Calculated properties

bare, unpassivated (-111) surface of the monoclinic polymorph of HfO2, C atom (bonded to 3 H and Si; one of 3 alike) of intact adsorbed SiHMe3, coverage 0.76 per nm² by HSE06 ΔSCF on r2SCAN+rVV10 geometries (remark: not checked against measurements) => core-level C 1s binding-energy shift (relative to C bonded to 3 H and Si in gaseous SiHMe3) -0.15 eV
α-cristobalite SiO2(101) with 4.9 single silanols per nm², C atom (in C8H21N2Sn; bonded to 3 H and C; one of 3 alike) of the adsorbed product of the step O-H* + Sn(tBu)(NMe2)3 → O-Sn(tBu)(NMe2)2* + HNMe2, coverage 0.61 per nm² by HSE06 ΔSCF on r2SCAN+rVV10 geometries (remark: not checked against measurements; the product may have lower forms) => core-level C 1s binding-energy shift (relative to C bonded to 3 H and C in gaseous Sn(tBu)(NMe2)3) 0.25 eV